When Hf2 Si4 Ta1 W4 Zr1 (space group Aem2, #39) (2/2 SL) is calculated with PBEsol, the average DOS within approximately ±0.4 eV of the Fermi level is 0.657 states/eV per atom. When Co1 Cr3 Nb2 (space group R3̄m, #166) is calculated with AM05, the average DOS within approximately ±0.4 eV of the Fermi level is 1.357 states/eV per atom. When ordered HfTa₀.₅Nb₀.₅Si (space group Pma2, #28) (2/2 SL) is calculated with HSE06, the average DOS within approximately ±0.4 eV of the Fermi level is 0.419 states/eV per atom. We ran WC on Nb1 S1 (space group P6̄m2, #187) and found that its average DOS within approximately ±0.4 eV of the Fermi level is 0.610 states/eV per atom. We ran PBEsol on C54 TiGe₂ (space group Fddd, #70) and found that its average DOS within approximately ±0.4 eV of the Fermi level is 0.373 states/eV per atom. When Cu5 Ni5 Ti2 (space group Pmma, #51) (2/2 SL) is calculated with PBEsol, the average DOS within approximately ±0.4 eV of the Fermi level is 0.583 states/eV per atom, the Hill shear modulus is 77.48 GPa, the E_VRH is 204.1 GPa, the Voigt-Reuss-Hill Poisson ratio ν_VRH is 0.317, the longitudinal wave speed c_L in a polycrystal is 5.834 km s⁻¹ and the polycrystalline shear wave velocity is 3.018 km s⁻¹. We ran HSE12 on ordered TaTeSe₁.₅S₁.₅ (space group Pm, #6) (1/1 SL) and found that its average DOS within approximately ±0.4 eV of the Fermi level is 0.200 states/eV per atom. We ran HSE12s on In2SeS (space group P4/mmm) (1 + 1 superlattice) and found that its average DOS within approximately ±0.4 eV of the Fermi level is 0.380 states/eV per atom. When MnAl2Ge (space group P63/mmc) is calculated with PBEsol, the average DOS within approximately ±0.4 eV of the Fermi level is 0.537 states/eV per atom. We ran LDA on SrCaMg2Cu4 (space group P4/mmm) (1 + 1 superlattice) and found that its average DOS within approximately ±0.4 eV of the Fermi level is 0.434 states/eV per atom. We ran rMS-RPBEl on Nb1 S1 Se1 (space group C2/m, #12) and found that its average DOS within approximately ±0.4 eV of the Fermi level is 0.520 states/eV per atom. When PtIn2 (space group Fm-3m) is calculated with r2SCAN, the average DOS within approximately ±0.4 eV of the Fermi level is 0.363 states/eV per atom, the Hill shear modulus is 31.44 GPa, the E_VRH is 85.91 GPa, the elastic stiffness constant C11 is 145.5 GPa, the elastic stiffness constant C12 is 87.82 GPa and the elastic stiffness constant C44 is 33.30 GPa. When Ga1 Ta3 (space group Cmcm, #63) is calculated with r2SCAN, the average DOS within approximately ±0.4 eV of the Fermi level is 0.500 states/eV per atom. We ran vdW-DF-cx on Y2Ir2AlGa2 (space group Cm) and found that its average DOS within approximately ±0.4 eV of the Fermi level is 0.512 states/eV per atom. We ran HSE06 on TiCoSi (space group Pnma) and found that its average DOS within approximately ±0.4 eV of the Fermi level is 0.471 states/eV per atom. When Zr6SnPb (space group P-6m2) (1 + 1 superlattice) is calculated with r2SCAN, the average DOS within approximately ±0.4 eV of the Fermi level is 0.898 states/eV per atom. We ran r2SCAN on C2 Cr2 Mo1 Ta1 (space group Pm, #6) and found that its average DOS within approximately ±0.4 eV of the Fermi level is 0.725 states/eV per atom. When bcc Cr is calculated with M06-SX, the average DOS within approximately ±0.4 eV of the Fermi level is 0.366 states/eV per atom. When Ir2SnPb (space group P-6m2) is calculated with vdW-DF-cx, the average DOS within approximately ±0.4 eV of the Fermi level is 0.489 states/eV per atom. When Al1 In1 Ta1 Zr1 (space group P4mm, #99) is calculated with rMS-RPBEl, the average DOS within approximately ±0.4 eV of the Fermi level is 0.510 states/eV per atom. We ran LDA on Cu1 Ga2 Hf2 Zn1 Zr2 (space group R3̄m, #166) (2/2 SL) and found that its average DOS within approximately ±0.4 eV of the Fermi level is 0.692 states/eV per atom. We ran LDA on C1 Ga1 Hf2 (space group R3m, #160) and found that its average DOS within approximately ±0.4 eV of the Fermi level is 0.368 states/eV per atom. When Co1 Fe1 Si1 Zn1 (space group Pmma, #51) (2/2 SL) is calculated with PBEsol, the average DOS within approximately ±0.4 eV of the Fermi level is 0.748 states/eV per atom, the spin polarization ratio near the Fermi energy is -26.27 % and the maximum atom-resolved spin moment is 0.483 μB. When Fe3 Ir1 (space group P6₃/mmc, #194) is calculated with LAK, the average DOS within approximately ±0.4 eV of the Fermi level is 1.269 states/eV per atom.